Si0.5Ge0.5(100)-(2×1), with one Cl on each dimer atom, surface Ge atom (bonded to Cl, 2 Si and Ge; 2.1 Å below the surface's top heavy atom; one of 2 alike) by r²SCAN+rVV10 (remark: one random arrangement of the alloy) -> r(Ge-Cl) 2.16 angstrom, min. Ge-Si bond distance 2.41 angstrom, longest Ge–Si bond length 2.46 angstrom, Ge–Ge bond length 2.44 angstrom
Ge(100)-(2×1), with one Cl on each dimer atom, surface Ge atom (bonded to Cl and 3 Ge; 2.0 Å below the surface's top heavy atom; one of 8 alike) by r²SCAN+rVV10 -> r(Ge-Cl) 2.15 angstrom, min. Ge-Ge bond distance 2.45 angstrom, maximum Ge–Ge bond length 2.52 angstrom